First-principles data

## diamond cubic elemental silicon, carbon-nitrogen pair (C_i–N_i), charge 0, spin 1/2, about Cs symmetry, nucleus: Si with 4 Si at 2.32 to 2.36 Å, 3.36 Å from the atom with the most spin, mean of 2 alike
HSE06 results
remark: the isotropic part lacks core polarization
A_iso(²⁹Si): -52.3 MHz
anisotropic part b of the silicon-29 hyperfine interaction (where A∥ = a + 2b): -5.27 MHz